r²SCAN+rVV10 predicts that C12H17NO3 in P-1, No. 2 has a Vzz(N) of -15.0 ×10²¹ V/m², a nitrogen electric field gradient (EFG) asymmetry parameter of 0.81, an absolute value of eQV_zz/h at the nitrogen nucleus of 7.41 MHz and a highest pure quadrupole resonance frequency of nitrogen of 7.05 MHz.